BiHgO2Br in P21/m by r2SCAN+rVV10 → formation energy relative to the convex hull 16 meV per atom, cohesive energy per atom 3.04 eV/atom, mass density 8.48 g/cm3, formation energy per atom including spin-orbit coupling -0.854 eV/atom
LiMgSeI in R3m by HSE06 → computed direct band gap 4.03 eV, bandgap calculated with spin–orbit coupling (SOC) 3.83 eV, computed direct band gap with SOC 3.83 eV
SrRhPdSn2 in I-4m2 by r2SCAN → ε2 at 0.5 eV excluding the intraband (Drude) term 70, ε2 at 0.75 eV excluding the intraband (Drude) term 31, ε2 at 1 eV excluding the intraband (Drude) term 16, ε2 at 1.25 eV excluding the intraband (Drude) term 11, ε2 at 1.5 eV excluding the intraband (Drude) term 12, ε2 at 2 eV excluding the intraband (Drude) term 7.7
Sc5Pt4Cu in P4/mmm by r2SCAN → 11 component of the elastic stiffness tensor in Voigt notation 185 GPa, 12 component of the elastic stiffness tensor in Voigt notation 119 GPa, 13 component of the elastic stiffness tensor in Voigt notation 110 GPa, 33 component of the elastic stiffness tensor in Voigt notation 187 GPa, 44 component of the elastic stiffness tensor in Voigt notation 53.2 GPa, 66 component of the elastic stiffness tensor in Voigt notation 56.5 GPa
CsMgUSe3 in P21/m by r2SCAN+rVV10 → heat of formation -1.53 eV/atom
Sr2NiIr2 in Immm by r2SCAN → Vzz at the Sr nucleus -8.17 ×10²¹ V/m², asymmetry parameter η of the Sr EFG tensor 0.62, Sr NQCC (absolute value) 60.3 MHz, max. NQR freq. (Sr) 9.73 MHz, Vzz at the Ni nucleus 3.20 ×10²¹ V/m², asymmetry parameter η of the Ni EFG tensor 0.74
La6IrAg5 in Cmmm by r2SCAN → lanthanum 5d occupation number per atom 2.3, barycentre of the filled part of the La 5d band referenced to the Fermi energy -1.89 eV, lanthanum 4f occupation number per atom 0.2, barycentre of the filled part of the La 4f band referenced to the Fermi energy -1.72 eV, iridium 5d occupation number per atom 8.0, barycentre of the filled part of the Ir 5d band referenced to the Fermi energy -2.51 eV
Ca2CuO2Cl in R-3m by r2SCAN → Vzz at the Ca nucleus 5.20 ×10²¹ V/m², asymmetry parameter η of the Ca EFG tensor 0.00, Ca NQCC (absolute value) 5.13 MHz, max. NQR freq. (Ca) 1.10 MHz, Vzz at the Cu nucleus -9.77 ×10²¹ V/m², asymmetry parameter η of the Cu EFG tensor 0.00